First-principles data

r2SCAN run on Sr3Ni2Ga3 (Cmcm), (010) surface (remark: on (010), O next to Sr, H to Ni and Sr) finished: dissociation barrier of adsorbed H2O (r2SCAN) = 0.08 eV, H2O dissociation TS energy (r2SCAN) = -0.868 eV, EFS(H2O dissociation, adjacent fragments, r²SCAN) = -2.11 eV
r2SCAN run on Na2Fe2Ge2N (C2/m) finished: maximum on-site magnetic moment = 2.23 μ_B, net magnetization = 0.00 T, abs(P(EF)) = 0.00 %, energy of the lowest non-ferromagnetic order relative to the ferromagnetic state = -250 meV per magnetic atom
HSE06 run on tetragonal SrAl2Te4 (I422) finished: HSE06 hole complexity factor = 1.5, minimum effective mass of holes over all directions at the HSE06 level = 0.25 m0, maximum effective mass of holes over all directions with the HSE06 hybrid functional = 1.22 m0, HSE06 minimum direct VB1–VB2 splitting near the VBM = 0.17 eV, assured hole Fermi surface complexity factor (HSE06) = 1.5, assured DOS mass md* for holes from HSE06 = 0.68 m0
r2SCAN run on monoclinic Ag8Ga7BO16 (C2/m) finished: optical dielectric constant calculated with r2SCAN = 5.81